Simulation summary

DFT (PBE) gives a (110) thin film of AlP (~10 Å thick, outermost P replaced by N) an EA of 4.6 eV.
PBE+D3(BJ) gives the (010) surface of GeSiO4 (Cmmm) (15.3 Å film) an EA of 5.3 eV.
DFT-LDA predicts that the (11-20) surface of ferroelectric LiTaO3 (R3c) (10.3 Å film) has an EA of 3.6 eV.
HSE06 hybrid DFT gives a sheet of Cr2F3Cl3 (remark: doubtful) an EA of 4.2 eV.
PBE+D3(BJ) gives a sheet of HgPSe3 (C2/c) (2 layers) an EA of 4.5 eV.
DFT-LDA gives the Zn2CdMgS4(010) surface (Cm) (5.9 Å thick) an EA of 4.0 eV.
revPBE gives the HfO2(100) surface (P42/nmc) (8.8 Å thick) an EA of 1.8 eV. In experiments on HfO2 (phase not stated), the electron affinity is 2.5 eV.
r2SCAN meta-GGA gives the (010) surface of Cd2SiO4 (Pbam) (4.9 Å film) an EA of 4.1 eV.
HSEsol predicts that the Cd2Pb3Se5(010) surface (C2/m) (12.0 Å thick) has an EA of 3.5 eV.
DFT-LDA predicts that a nanosheet of Ge4SSe3 (Pmc21) (1 ML) has an EA of 3.6 eV.
PBEsol+D3(BJ) gives a nanosheet of CdCl2 (R-3m) (N = 2 layers) an EA of 4.3 eV.
r2SCAN+D3(BJ) gives the Sc2S2Se(100) surface (I-4m2) (5.7 Å thick) an EA of 5.3 eV.
WC predicts that the wurtzite MgS(10-10) surface (P63mc) (7.0 Å thick) has an EA of 3.3 eV.
DFT (PBEsol) gives the gamma-AlLiO2(001) surface (6.3 Å thick) an EA of 2.5 eV.
r2SCAN meta-GGA gives the SiGe(100) surface (Ama2) (7.8 Å thick hydrogen-passivated film) an EA of 3.3 eV.
DFT (PBEsol) gives the cubic BAs(110) surface (10.1 Å thick) an EA of 4.8 eV.
HSE06 hybrid DFT gives the GeSc2Te4(100) surface (I-4m2) (5.8 Å thick) an EA of 3.8 eV.
DFT (PBE) gives the ZnCdNBr(11-20) surface (R3m) (3.5 Å thick) an EA of 4.2 eV.
HSE06@PBE gives the AlInN2(110) surface (I-42d) (5.0 Å thick) an EA of 4.1 eV.
PBEsol+D3 gives the Ga2Te3(010) surface (Cc) (19.3 Å thick) an EA of 4.4 eV.
DFT (PBEsol) gives the (010) surface of Cd4SSeTe2 (Cm) (6.6 Å film) an EA of 4.0 eV.
DFT (PBE) predicts that the GaAlCu2O4(11-20) surface (P-3m1) (5.9 Å thick) has an EA of 3.9 eV.
HSE06 hybrid DFT gives a neutral Sn vacancy (next to 4 S and 2 Se) in a sheet of SnSSe (27-atom cell) (remark: doubtful) an EA of 4.6 eV.
DFT (PBEsol) gives the ZnGaInO4(11-20) surface (R3m) (8.2 Å thick) an EA of 4.6 eV.